[r2SCAN+rVV10] YZrSb (space group I4/mmm): field gradient Vzz (Sb) = 2.29 ×10²¹ V/m², field gradient's asymmetry (Sb) = 0.00, quadrupole coupling size (Sb) = 30.0 MHz, highest NQR line (Sb) = 9.01 MHz